Computed values

Calculations on SnSi3CGe3 [P3m1, No. 156] with sX-LDA yield a theoretical band gap of 0.00 eV.
Calculations on LiZrRuAs [F-43m] with SevenNet-0+D3(BJ) (machine-learned potential) yield a volume of 15.0 Å³/atom.
With rVV10, we obtain for Pt2Ti2S3Se5 [Pm, No. 6] a lattice constant a of 6.302 Å, a lattice constant b of 3.640 Å, a lattice constant c of 11.23 Å, a density of 6.298 g/cm³, a mean distance to the nearest neighbour of 2.501 Å and a β of the conventional cell of 90.03 °.
Calculations on SrBaTe2O8 [R-3, No. 148] with MACE-MPA-0+D3(BJ) (machine-learned potential) (remark: without LO-TO splitting) yield a highest zone-center phonon frequency of 767 cm-1.